First-principles data

Ag1 W3 (space group P2/m); PBEsol; density of electronic states g(E) within roughly 0.2 eV on either side of the Fermi level: 0.722 states/eV per atom
CsAgF3 perovskite (space group I4/mcm), +2.25% [110] uniaxial strain; PBE; density of electronic states g(E) within roughly 0.2 eV on either side of the Fermi level: 0.205 states/eV per atom; ΔE vs. the undeformed cell: -0.138 meV atom⁻¹; uniaxial stress (tension positive): 0.173 GPa
Cl3 Cr1 Cs1 (space group P6_3/mmc); r²SCAN; density of electronic states g(E) within roughly 0.2 eV on either side of the Fermi level: 0.516 states/eV per atom; spin polarization ratio near the Fermi energy: 100 %; maximum site-projected spin moment: 3.533 μB [measured: Cl3 Cr1 Cs1 (phase not stated): ordered moment = 3.2 μB (for Cr, neutron diffraction)]
Ge2 Pb1 Si1 (space group P-4m2); revPBE; density of electronic states g(E) within roughly 0.2 eV on either side of the Fermi level: 0.102 states/eV per atom